crystal, system, method, remark, result
amorphous In-Ga-Zn oxide (In:Ga:Zn = 1:2:1), "O atom (bonded to 1 In, 1 Ga and 2 Zn at 1.93 to 2.28 Å), defect-free, quenched sample 7", HSE06 on r²SCAN geometries, such values missed their lab check; a learned potential made the glass, NQCC C_Q for ¹⁷O 3.62 MHz
amorphous In-Ga mixed oxide with a molar In-to-Ga ratio of 1:5, "O atom (bonded to 1 In and 3 Ga; to 1 In and 2 Ga without the defect; 3.06 Å from the defect) at an O vacancy (charge +2; the missing O was bonded to 3 Ga; nearest metals Ga at 2.1 Å, Ga at 2.3 Å, Ga at 2.7 Å, Ga at 2.7 Å and Ga at 3.8 Å)", r2SCAN meta-GGA, "such values missed their lab check; a learned potential made the glass; the sign means little, as η is near 1", NQCC C_Q for ¹⁷O 2.18 MHz; EFG asymmetry parameter η 0.98
amorphous Ga-Zn mixed oxide with a molar Ga-to-Zn ratio of 1:1, "O atom (bonded to 2 Ga and 1 Zn; 2.99 Å from the defect) at an O vacancy holding two H (charge +2; as one H on metal and a hydroxyl; the missing O was bonded to 2 Ga and 1 Zn; nearest metals Ga at 1.7 Å, Ga at 1.9 Å, Zn at 2.3 Å, Zn at 2.7 Å and Ga at 3.4 Å)", r2SCAN meta-GGA, such values missed their lab check; a learned potential made the glass, NQCC C_Q for ¹⁷O 5.94 MHz; EFG asymmetry parameter η 0.68
amorphous In-Ga-Zn oxide (In:Ga:Zn = 3:2:1), "O atom (bonded to 2 In, 1 Ga and 1 Zn; 3.52 Å from the defect) at interstitial H (charge +1; as a hydroxyl; nearest metals In at 2.5 Å, Zn at 2.5 Å, Zn at 2.8 Å, In at 2.9 Å and In at 3.0 Å)", r2SCAN meta-GGA, such values missed their lab check; a learned potential made the glass, NQCC C_Q for ¹⁷O 1.57 MHz; EFG asymmetry parameter η 0.74
amorphous In-Zn oxide (In:Zn = 1:5), "O atom (bonded to 4 Zn; 3.27 Å from the defect) at an O vacancy with one H 3.5 Å away (charge -1; as H on metal; the missing O was bonded to 1 In and 3 Zn; the metals nearest to the vacant site are In at 1.6 Å, Zn at 1.9 Å, Zn at 2.6 Å, Zn at 2.6 Å and Zn at 3.0 Å)", LAK on r²SCAN geometries, "such values missed their lab check; a learned potential made the glass; metals trap two of the electrons, and in HSE06 such forms are almost never as stable as charge +1; includes a lasting rearrangement of the glass", NQCC C_Q for ¹⁷O 2.90 MHz
amorphous-phase In2O3, "O atom (bonded to 4 In at 2.08 to 2.28 Å) (the higher in coupling of 2 such), sample 7, generated by quenching, no defect introduced", HSE06 on r²SCAN geometries, such values missed their lab check; a learned potential made the glass, NQCC C_Q for ¹⁷O -2.26 MHz
amorphous Ga-Zn mixed oxide with a molar Ga-to-Zn ratio of 5:1, "O atom (bonded to 3 Ga; 2.60 Å from the defect) at an O vacancy with one H 3.9 Å away (charge -1; as H on metal; the missing O was bonded to 2 Ga and 2 Zn; the metals nearest to the vacant site are Ga at 1.4 Å, Ga at 1.7 Å, Ga at 2.1 Å, Ga at 3.0 Å and Ga at 3.6 Å)", HSE06 on r²SCAN geometries, "such values missed their lab check; a learned potential made the glass; metals trap two of the electrons; the sign means little, as η is near 1", NQCC C_Q for ¹⁷O 5.07 MHz
"amorphous mixed oxide of indium, gallium and zinc in the atomic proportions 2:1:1", "O atom (bonded to 3 In and 1 Zn; 3.07 Å from the defect) at an O vacancy holding two H (charge 0; as two H on metals; the missing O was bonded to 3 In; nearest metals In at 1.9 Å, In at 2.1 Å, In at 2.3 Å, In at 3.1 Å and Ga at 3.4 Å)", HSE06 on r²SCAN geometries, such values missed their lab check; a learned potential made the glass, NQCC C_Q for ¹⁷O -1.83 MHz
amorphous-phase Ga2O3, "O atom (bonded to 3 Ga; to 4 Ga without the defect; 3.91 Å from the defect) at an O vacancy with one H 2.4 Å away (charge -1; as H on metal; the missing O was bonded to 4 Ga; the metals nearest to the vacant site are Ga at 1.2 Å, Ga at 1.5 Å, Ga at 3.2 Å, Ga at 3.4 Å and Ga at 3.4 Å)", HSE06 on r²SCAN geometries, such values missed their lab check; a learned potential made the glass; metals trap two of the electrons, NQCC C_Q for ¹⁷O 4.27 MHz
amorphous In-Ga-Zn oxide (In:Ga:Zn = 5:1:6), "O atom (bonded to 1 In, 1 Ga and 2 Zn at 1.88 to 2.29 Å), defect-free, quenched sample 6", HSE06 on r²SCAN geometries, "such values missed their lab check; a learned potential made the glass; the sign means little, as η is near 1", NQCC C_Q for ¹⁷O -2.19 MHz
amorphous Ga-Zn mixed oxide with a molar Ga-to-Zn ratio of 2:1, "O atom (bonded to 3 Ga; 2.49 Å from the defect) at an O vacancy (charge +2; the missing O was bonded to 2 Ga and 1 Zn; nearest metals Ga at 1.8 Å, Zn at 2.3 Å, Ga at 2.4 Å, Ga at 3.1 Å and Ga at 3.1 Å)", r2SCAN meta-GGA, such values missed their lab check; a learned potential made the glass, NQCC C_Q for ¹⁷O 4.72 MHz; EFG asymmetry parameter η 0.60
amorphous In-Zn mixed oxide with a molar In-to-Zn ratio of 1:1, "O atom (bonded to 4 In; 3.60 Å from the defect) at interstitial H (charge -1; as a hydroxyl; nearest metals In at 2.6 Å, In at 2.7 Å, In at 3.2 Å, In at 3.2 Å and In at 3.4 Å)", HSE06 on r²SCAN geometries, "such values missed their lab check; a learned potential made the glass; it may ionize in a larger cell; metals trap two of the electrons, and in HSE06 such forms are almost never as stable as charge +1", NQCC C_Q for ¹⁷O 3.67 MHz
amorphous In-Ga mixed oxide with a molar In-to-Ga ratio of 1:1, "O atom (bonded to 1 In and 2 Ga at 1.84 to 2.18 Å) (the lower in coupling of 2 such), sample 7, generated by quenching, no defect introduced", HSE06 on r²SCAN geometries, such values missed their lab check; a learned potential made the glass, NQCC C_Q for ¹⁷O 4.89 MHz
InGaZnO4 in a low-density amorphous state at 5.53 g/cm³, "O atom (bonded to 2 In and 1 Ga; 2.57 Å from the defect) at an O vacancy with one H 2.6 Å away (charge -1; as H on metal; the missing O was bonded to 2 In and 1 Zn; the metals nearest to the vacant site are In at 1.5 Å, In at 1.9 Å, Zn at 3.3 Å, Zn at 3.4 Å and Zn at 3.5 Å)", r2SCAN meta-GGA, "such values missed their lab check; a learned potential made the glass; the structure isn't a minimum in HSE06; metals trap two of the electrons, and in HSE06 such forms are almost never as stable as charge +1", NQCC C_Q for ¹⁷O 5.74 MHz; EFG asymmetry parameter η 0.12
amorphous In-Ga-Zn oxide (In:Ga:Zn = 1:3:6), "O atom (bonded to 1 In, 1 Ga and 2 Zn; 3.39 Å from the defect) at interstitial H (charge -1; as H on metal; nearest metals Zn at 1.6 Å, Zn at 1.7 Å, Zn at 2.9 Å, Zn at 3.1 Å and Zn at 3.2 Å)", HSE06 on r²SCAN geometries, such values missed their lab check; a learned potential made the glass; usually not the lowest form at this charge; includes a lasting rearrangement of the glass, NQCC C_Q for ¹⁷O -1.86 MHz
amorphous In-Zn mixed oxide with a molar In-to-Zn ratio of 2:1, "O atom (bonded to 1 In and 3 Zn; 2.98 Å from the defect) at an O vacancy holding one H (charge +1; as H on metal; the missing O was bonded to 1 In and 2 Zn; nearest metals Zn at 1.9 Å, In at 1.9 Å, Zn at 2.4 Å, In at 3.4 Å and In at 3.5 Å)", HSE06 on r²SCAN geometries, such values missed their lab check; a learned potential made the glass, NQCC C_Q for ¹⁷O -3.22 MHz
amorphous In-Zn mixed oxide with a molar In-to-Zn ratio of 1:3, "O atom (bonded to 1 In and 3 Zn; 3.17 Å from the defect) at an O vacancy holding one H (charge -1; as H on metal; the missing O was bonded to 2 In and 2 Zn; nearest metals Zn at 2.1 Å, In at 2.2 Å, In at 2.3 Å, Zn at 2.8 Å and Zn at 3.0 Å)", r2SCAN meta-GGA, "such values missed their lab check; a learned potential made the glass; it may ionize in a larger cell; metals trap two of the electrons, and in HSE06 such forms are almost never as stable as charge +1; the sign means little, as η is near 1", NQCC C_Q for ¹⁷O 2.26 MHz; EFG asymmetry parameter η 0.93
"amorphous mixed oxide of indium, gallium and zinc in the atomic proportions 1:1:2", "O atom (bonded to 2 In, 1 Ga and 1 Zn at 1.89 to 2.27 Å), sample 8, generated by quenching, no defect introduced", HSE06 on r²SCAN geometries, such values missed their lab check; a learned potential made the glass, NQCC C_Q for ¹⁷O -2.85 MHz
"amorphous mixed oxide of indium, gallium and zinc in the atomic proportions 1:4:1", "O atom (bonded to 2 In, 1 Ga and 1 Zn; 3.28 Å from the defect) at interstitial H (charge -1; as H on metal; nearest metals In at 1.7 Å, Ga at 2.6 Å, In at 2.7 Å, Ga at 2.8 Å and Zn at 2.8 Å)", LAK on r²SCAN geometries, such values missed their lab check; a learned potential made the glass; usually not the lowest form at this charge, NQCC C_Q for ¹⁷O 2.06 MHz
amorphous In-Ga mixed oxide with a molar In-to-Ga ratio of 2:1, "O atom (bonded to 2 In and 1 Ga; 2.79 Å from the defect) at an O vacancy (charge 0; the missing O was bonded to 4 In; nearest metals In at 1.7 Å, In at 1.9 Å, In at 2.3 Å, In at 2.4 Å and Ga at 3.5 Å)", HSE06 on r²SCAN geometries, such values missed their lab check; a learned potential made the glass; it may ionize in a larger cell, NQCC C_Q for ¹⁷O 3.64 MHz
"amorphous mixed oxide of indium, gallium and zinc in the atomic proportions 10:1:1", "O atom (bonded to 3 In; 2.71 Å from the defect) at an O vacancy holding one H (charge -1; as H on metal; the missing O was bonded to 3 In; nearest metals In at 1.8 Å, In at 2.2 Å, In at 2.2 Å, In at 2.9 Å and In at 3.6 Å)", HSE06 on r²SCAN geometries, "such values missed their lab check; a learned potential made the glass; it may ionize in a larger cell; metals trap two of the electrons, and in HSE06 such forms are almost never as stable as charge +1", NQCC C_Q for ¹⁷O 5.79 MHz
amorphous In-Ga-Zn oxide (In:Ga:Zn = 4:1:1), "O atom (bonded to 2 In and 1 Ga at 1.91 to 2.13 Å), defect-free, quenched sample 5", HSE06 on r²SCAN geometries, such values missed their lab check; a learned potential made the glass, NQCC C_Q for ¹⁷O 5.57 MHz
amorphous In-Zn mixed oxide with a molar In-to-Zn ratio of 5:1, "O atom (bonded to 3 In and 1 Zn; 2.91 Å from the defect) at an O vacancy holding one H (charge +1; as H on metal; the missing O was bonded to 2 In and 1 Zn; nearest metals Zn at 1.9 Å, In at 2.2 Å, In at 2.6 Å, Zn at 2.7 Å and In at 3.3 Å)", LAK on r²SCAN geometries, such values missed their lab check; a learned potential made the glass; includes a lasting rearrangement of the glass, NQCC C_Q for ¹⁷O 4.32 MHz
amorphous In-Ga-Zn oxide (In:Ga:Zn = 1:3:2), "O atom (bonded to 2 Ga and 2 Zn; 3.32 Å from the defect) at an O vacancy (charge +2; the missing O was bonded to 1 In, 1 Ga and 2 Zn; nearest metals Ga at 2.0 Å, Zn at 2.1 Å, Zn at 2.5 Å, In at 2.7 Å and Ga at 3.5 Å)", LAK on r²SCAN geometries, such values missed their lab check; a learned potential made the glass; includes a lasting rearrangement of the glass, NQCC C_Q for ¹⁷O 2.22 MHz